Computed values

We ran LDA on the cubic potassium hexafluorogermanate(111) surface (14.2 Å slab) (remark: doubtful: it includes the strain energy of another functional's geometry) and found that its surface energy is 0.2 J/m2.

We ran PBEsol on the BeTl2SiTe4(100) surface [I-42m, tetragonal] (12.5 Å slab) and found that its ionization potential is 5.3 eV.

When Cd2Ge2P3As [C2, monoclinic] is calculated with GAM, the formation energy is 0.0 eV/atom.

When Hf3Pd5 [P4/mmm, tetragonal] is calculated with MACE-MPA-0 (machine-learned potential) (remark: without LO-TO splitting), the highest zone-center phonon is 176 cm-1.

We ran PBEsol on Y2ZnGa3 [P3m1] and found that its elastic constant C33 is 93.13 GPa, its elastic constant C44 is 72.07 GPa, its Poisson's ratio (Hill average) is 0.219, its longitudinal speed of sound in a polycrystal is 4.926 km/s, its transverse speed of sound in a polycrystal is 2.954 km/s and its elastic Debye temperature is 361.8 K.

We ran HSE06 on a H dopant on an O site in pyrite-type tin dioxide [Pa-3, cubic] (1 out of 16) and found that its computed widest gap near the Fermi level is 3.060 eV and its computed gap between filled and empty levels is 0.000 eV. In the lab, undoped SnO2 (P42/mnm) shows a band gap of 3.6 eV (bulk).

We ran PBEsol on HgPbGe4Se4Te2 [Cm] (remark: doubtful: the cell and its end members may not have kept one structure) and found that its energy of mixing from PbGe2Se2Te and HgGe2Se2Te in the P3m1 structure is 5.900 meV/atom.

We ran SCAN+rVV10 on a Pb dopant on a Ga site (site 1 of 3) in ordered Ga0.5Al0.5As [P3m1, trigonal] (1 out of 12) (remark: doubtful: it includes the strain energy of another functional's geometry) and found that its substitution energy is 1.8 eV.